DFT results

Q: What does r²SCAN give for the (10-13) surface plane of CaZnSn [No. 186]?
A: The γ_surf is 0.91 J/m².